First-principles data

Within LAK on r2SCAN geometries, an O atom (bonded to 1 In, 1 Ga and 1 Zn at 1.84 to 2.14 Å) in amorphous InGaZnO4 (defect-free, quenched sample 5) (remark: such values missed their lab check; a learned potential made the glass) is found to have a ¹⁷O quadrupolar coupling constant C_Q of 3.38 MHz.
Within LAK on r2SCAN geometries, an O atom (neighbours Ga at 1.84 Å (which has 4 O), In at 2.08 Å (6 O), In at 2.10 Å (5 O); 2.47 Å from the defect) at an O vacancy (charge 0; the missing O was bonded to 3 In and 1 Ga; nearest metals Ga at 1.7 Å, In at 2.0 Å, In at 2.5 Å, In at 2.7 Å and In at 3.2 Å) in amorphous indium gallium oxide with an atomic In:Ga ratio of 1:1 (remark: such values missed their lab check; a learned potential made the glass; it may ionize in a larger cell) is found to have a ¹⁷O quadrupolar coupling constant C_Q of 4.98 MHz and an electric field gradient asymmetry parameter of 0.22.
Within HSE06 on r2SCAN geometries, an O atom (bonded to 3 In and 1 Ga; to 3 In without the defect; 3.67 Å from the defect) at interstitial H (charge -1; as a hydroxyl; nearest metals Ga at 2.4 Å, In at 2.4 Å, Zn at 2.5 Å, Zn at 2.7 Å and In at 3.1 Å) in amorphous In-Ga-Zn oxide (In:Ga:Zn = 2:2:1) (remark: such values missed their lab check; a learned potential made the glass; metals trap two of the electrons, and in HSE06 such forms are almost never as stable as charge +1; includes a lasting rearrangement of the glass) is found to have a ¹⁷O quadrupolar coupling constant C_Q of -2.97 MHz.
Within r²SCAN, an O atom (bonded to 2 In and 2 Zn at 2.01 to 2.31 Å) in amorphous In-Ga-Zn oxide (In:Ga:Zn = 3:1:2) (defect-free, quenched sample 6) (remark: such values missed their lab check; a learned potential made the glass) is found to have a ¹⁷O quadrupolar coupling constant C_Q of -2.51 MHz and an electric field gradient asymmetry parameter of 0.81.
Within LAK on r2SCAN geometries, an O atom (bonded to 2 Ga and 2 Zn at 1.85 to 2.38 Å) in amorphous gallium zinc oxide with an atomic Ga:Zn ratio of 5:1 (melt-quench model no. 2, without defects) (remark: such values missed their lab check; a learned potential made the glass) is found to have a ¹⁷O quadrupolar coupling constant C_Q of -4.41 MHz.
An O atom (bonded to 1 In, 1 Ga and 2 Zn at 1.88 to 2.18 Å) in amorphous In-Ga-Zn-O (In:Ga:Zn = 1:3:2) (melt-quench model no. 5, without defects) was studied in HSE06 on r2SCAN geometries (remark: such values missed their lab check; a learned potential made the glass), where its ¹⁷O quadrupolar coupling constant C_Q equals 2.54 MHz.
Within LAK on r2SCAN geometries, an O atom (bonded to 3 In and 1 Ga; 3.55 Å from the defect) at interstitial H (charge +1; as a hydroxyl; nearest metals Ga at 2.4 Å, In at 2.7 Å, Ga at 2.8 Å, Ga at 3.0 Å and In at 3.2 Å) in amorphous In-Ga oxide (In:Ga = 2:1) (remark: such values missed their lab check; a learned potential made the glass) is found to have a ¹⁷O quadrupolar coupling constant C_Q of -3.12 MHz.
Within r2SCAN with semicore states, an O atom (bonded to 2 In and 2 Zn at 1.98 to 2.29 Å) in amorphous indium zinc oxide with an atomic In:Zn ratio of 1:3 (melt-quench model no. 1, without defects) (remark: such values missed their lab check; a learned potential made the glass) is found to have a ¹⁷O quadrupolar coupling constant C_Q of 3.16 MHz.